Simulation summary

According to HSE06, a neutral boron interstitial in hexagonal Sc₂HfB₆ (scandium hafnium boride) (P6/mmm) (simulation box of 27 atoms) has a density of states within about 0.4 eV of the Fermi level of 0.147 states/eV per atom.

At the MACE-MPA-0 (machine-learned potential) level, monoclinic ordered Sn₄BiAs₁.₅P₀.₅ (Pm) shows a transverse speed of sound in a polycrystal of 1.498 km/s and an elastic Debye temperature of 166.3 K.

At the r2SCAN+SOC level, orthorhombic SrCa₅Zn₆ intermetallic (Cmmm) shows a density of states within about 0.4 eV of the Fermi level of 0.630 states/eV per atom.

At the r2SCAN level, tetragonal MnReIr₈ intermetallic (P4/m) shows a bulk modulus of 329 GPa.

According to MACE-MPA-0 (machine-learned potential), a (110)-oriented surface of cubic NbW₂Mo intermetallic (Fm3̄m) (11.2 Å thick film) has a surface energy of 3.00 J/m².

According to HSE06, a neutral vacancy on the arsenic sublattice (site 2 of 4) in trigonal ordered In₀.₂₅Al₀.₇₅As (P3m1) (simulation box of 32 atoms) (remark: doubtful) has a net spin moment of the cell of 0.500 μB and a largest spin moment on one atom of 0.036 μB.

At the r2SCAN+D3(BJ) level, a free-standing 2D crystal of tetragonal INU (P4/nmm) (1L nanosheet) (remark: doubtful) shows a density of states within about 0.2 eV of the Fermi level of 0.561 states/eV per atom and a spin polarisation near the Fermi level of 100 %.

At the HSE06 level, a substitutional carbon impurity at the oxygen site (site 3 of 3) in hexagonal SrTa₄O₁₁ (strontium tantalum oxide) (P6₃22) (site fraction 1/22) shows a substitution energy of 8.61 eV.

At the r2SCAN+D3(BJ) level, Ru substituting for In in chalcopyrite CuInSe2 (I-42d) (1 in 8) shows a net spin moment of the cell of 1 μB and a largest spin moment on one atom of 0.860 μB.

At the PBEsol level, SrLi2AlSe4 (I222) shows a density of states within about 0.4 eV of the Fermi level of 0.693 states/eV per atom.

At the r2SCAN level, Sn substituting for Ti (site 1 of 6) in Ti6V2CN3 (Cm) (1 in 18) shows a lattice constant a of 9.738 Å, a lattice constant b of 4.020 Å, a lattice constant c of 8.528 Å, a mean distance from the doped site to its 3 nearest neighbours of 2.358 Å and a change in volume per atom of 1.259 %.

According to r2SCAN+rVV10, a substitutional indium impurity at the molybdenum site (site 1 of 2) in trigonal ordered MoVS₁.₅Te₂.₅ (P3m1) (site fraction 1/6) has a density of states within about 0.4 eV of the Fermi level of 0.337 states/eV per atom, a spin polarisation near the Fermi level of 8.81 %, a net spin moment of the cell of 8.761 μB and a largest spin moment on one atom of 1.277 μB.

At the r2SCAN+SOC level, hexagonal NbMoN₂ (niobium molybdenum nitride) (P6̄m2) shows a density of states within about 0.4 eV of the Fermi level of 0.430 states/eV per atom.

At the HSE06 level, the hexagonal Cl₃CsV (112̄0) surface (P6₃/mmc) (7.2 Å thick film) (remark: not the ground state) shows an electron affinity of 1.69 eV.

According to mBEEF, a neutral I-on-Cl antisite in Cs2PdI2Cl4 (I4/mmm) (36-atom cell, from the pure elements) (remark: doubtful: it includes the strain energy of another functional's geometry) has a defect formation energy of 1.01 eV.

According to HSE06, B1 NY has a lattice constant a of 4.878 Å, a density of 5.890 g/cm³, a mean distance to the nearest neighbour of 2.439 Å and a mean distance from Y to its 6 nearest neighbours of 2.439 Å. In experiments on it, a = 4.877 Å (NaCl type, 296 K) and the density is 5.89 g/cm³ (X-ray density).

According to PBEsol+DMFT, tetragonal Rh₃CoAl₄ intermetallic (P4/mmm) has a largest lasting moment of a d shell in the paramagnet of 0.271 μB and a largest instantaneous moment of a d shell of 1.361 μB.

At the PBEsol level, SrCa2Au (Pnma) shows a density of states within about 0.4 eV of the Fermi level of 0.930 states/eV per atom.

At the OFR2 level, a substitutional aluminum impurity at the arsenic site in hexagonal AsCTi₂ (P6₃/mmc) (doped with 25% aluminum) shows a density of states within about 0.4 eV of the Fermi level of 0.517 states/eV per atom.

According to OFR2, trigonal AsMnO₆Sr (P312) has a density of states within about 0.4 eV of the Fermi level of 0.296 states/eV per atom, a spin polarisation near the Fermi level of 97.61 % and a largest spin moment on one atom of 2.138 μB.

According to MS0, MgLa2N2 (I4/mmm) has a density of states within about 0.2 eV of the Fermi level of 0.342 states/eV per atom.

At the r2SCAN level, a neutral vacancy on the palladium sublattice (12-fold site) in orthorhombic Pd₇BiAs₂ (palladium bismuth arsenide) (Fmmm) (simulation box of 30 atoms) shows a mean outward shift of the defect site's first shell of neighbours of -0.021 Å and a largest shift of a host atom of 0.087 Å.

According to MS1, the tetragonal ordered Mg₀.₆Hg₀.₄Se (100) surface (I4̄m2) (6.4 Å thick film) has an ionization potential of 5.23 eV.

At the r2SCAN level, triclinic ordered MgAs₀.₇₅P₁.₂₅ (P1) shows a bulk modulus of 55 GPa.

According to r2SCAN, a (110) film of Sc2FePt (about 11 Å thick) (remark: doubtful: the cells may differ in a second way, such as a distortion that only some of them made, so their differences needn't come from the stated change) has a density of states within about 0.2 eV of the Fermi level of 0.658 states/eV per atom.

According to PBEsol, Mg3Y3Au2Cu (P-62m) has an energy of formation of -0.54 eV per atom.

At the rVV10 level, a substitutional titanium impurity at the tin site (site 1 of 2) in rhombohedral SnS₂ (tin sulfide) (R3̄m) (site fraction 1/12) shows a substitution energy of -2.12 eV.

At the HSE06 level, a neutral vacancy on the phosphorus sublattice (site 1 of 2) in hexagonal AsGa₃P₂ (P6₃mc) (simulation box of 36 atoms) (remark: doubtful) shows a calculated widest gap near the Fermi level of 0.413 eV and a net spin moment of the cell of 1 μB.

At the r2SCAN+rVV10 level, orthorhombic NiCu₃O₆ (nickel copper oxide) (Cmmm) shows a density of states within about 0.4 eV of the Fermi level of 0.306 states/eV per atom, a spin polarisation near the Fermi level of -11.02 % and a largest spin moment on one atom of 0.950 μB.

At the r2SCAN level, a substitutional nickel impurity at the palladium site (site 2 of 3) in orthorhombic Ba₂Pd₄SnSb₃ (barium palladium tin antimonide) (C222) (site fraction 1/12) shows a substitution energy of 0.79 eV.

At the PBEsol level, tetragonal Sr₂GaNbO₆ (strontium gallium niobium oxide) (I4/m) shows an elastic constant C33 of 290.8 GPa, an elastic constant C44 of 32.17 GPa, a Poisson's ratio (Hill average) of 0.347, a longitudinal speed of sound in a polycrystal of 6.491 km/s, a transverse speed of sound in a polycrystal of 3.143 km/s and an elastic Debye temperature of 457.1 K.

According to HSE06, orthorhombic NbRb₃S₂Te₂ (Fmm2) has a density of 3.491 g/cm³, a mean distance to the nearest neighbour of 2.768 Å, a lattice constant a of 11.28 Å, a lattice constant b of 12.68 Å, a lattice constant c of 8.889 Å and a mean distance from S to its nearest neighbour of 2.233 Å.